Computed values

| crystal | symmetry | system | functional | remark | result |
|---|---|---|---|---|---|
| Cr3GaN | No. 166 | - | LDA | - | density of states within about 0.4 eV of the Fermi level 1.105 states/eV per atom |
| PPdS | No. 198 | neutral native phosphorus interstitial, 24-atom cell | LDA | - | density of states within about 0.4 eV of the Fermi level 0.428 states/eV per atom |
| AlAsGa2N2 | No. 6 | - | AM05 | - | density of states within about 0.4 eV of the Fermi level 0.081 states/eV per atom |
| AsGa3NSb | No. 8 | neutral antimony-on-gallium antisite (site 1 of 3), 36-atom cell | r²SCAN | - | density of states within about 0.4 eV of the Fermi level 0.155 states/eV per atom |
| Mg4IrCu | I422 | - | rMS-RPBEl | - | density of states within about 0.4 eV of the Fermi level 0.286 states/eV per atom |
| L12 NbRh3 | - | - | SOGGA11 | - | density of states within about 0.4 eV of the Fermi level 0.637 states/eV per atom |
| Al7Cu5Zr | No. 5 | neutral copper-on-aluminum antisite (next to 6 Al and 4 Cu), 26-atom cell | PBEsol | - | density of states within about 0.4 eV of the Fermi level 0.269 states/eV per atom |
| Al4NiPt4Ru3 | No. 8 | neutral aluminum vacancy defect (next to 3 Al, 4 Pt and 3 Ru), 36-atom cell | PBEsol | - | density of states within about 0.4 eV of the Fermi level 0.789 states/eV per atom |
| As2AuBa2Ni | No. 187 | neutral arsenic vacancy defect (next to 3 Ni), 24-atom cell | PBEsol | - | density of states within about 0.4 eV of the Fermi level 0.502 states/eV per atom; spin polarisation near the Fermi level -2.15 %; net spin moment of the cell 0.213 μB; largest spin moment on one atom 0.062 μB |
| Al2InIr3 | No. 123 | - | LDA | doubtful | density of states within about 0.4 eV of the Fermi level 0.254 states/eV per atom |
| rock-salt CHf | No. 225 | - | r²SCAN+rVV10 | - | density of states within about 0.4 eV of the Fermi level 0.128 states/eV per atom |
| SrY3Zn4 | No. 123 | neutral zinc-on-strontium antisite, 32-atom cell | r²SCAN | - | density of states within about 0.4 eV of the Fermi level 0.700 states/eV per atom |